Computed values

- tricobalt tetrasulfide [Fd3̄m], +2% (001) biaxial strain: PBEsol density of states within about 0.4 eV of the Fermi level 0.633 states/eV per atom, energy relative to the unstrained cell 6.892 meV/atom, mean in-plane stress, positive in tension 3.929 GPa